SrCaSe2S2 in No. 30 by HSE06 -> mixing enthalpy with respect to P4/nbm SrCaSe4 and P4/nbm SrCaS4 17.77 meV atom⁻¹